{"compound": "orthorhombic NaNO2 (sodium nitrite)", "space_group": "Imm2, No. 44", "method": "G₀W₀@r2SCAN", "excess of the least direct gap over the band gap by G0W0 from r2SCAN [eV]": 0.19}